Simulation summary

compound; space group; system; functional; remark; result
As1 Sb7; R3m, no. 160; -; PBE; -; lowest Γ-point phonon frequency excluding acoustic modes (imaginary reported as negative) 44.31 cm⁻¹
Ir1 Pd1 Pt2 Si4; Pm, no. 6; -; MACE-MPA-0 (machine-learned potential); -; volume per atom 15 Å³/atom
TiSnPt2S8; C2/m; +3.6% biaxial strain in the (001) plane, other dimensions held; GFN1-xTB (tight binding); doubtful: it relaxed to a cell whose proportions differ from the given one's by over 8%; electron effective mass 1.14 m₀
C6 Nb1 Ta5; P6̄, no. 174; -; SevenNet-0 (machine-learned potential); -; second-order elastic constant C44 95.35 GPa